Computed values

At the DFT-PBEsol level, K2NaI2Br (Immm) shows a lowest optical phonon at the zone centre (negative if imaginary) of -59.24 cm⁻¹, a mean electronic relative permittivity of 2.965 and a long-wavelength refractive index (mean over directions) of 1.722.
According to r2SCAN-L, Ag2UO4 (I4/mmm) has a hole mass (harmonic mean over directions) of 1.245 m_e.
According to RPA@r2SCAN, MoPt2-type VNi2 has a formation energy of -0.2 eV per atom.
At the DD-RSH-CAM level, AgBaIrH6 (F-43m) (in the NaBaIrH6 lattice) shows a computed smallest direct gap of 5.718 eV.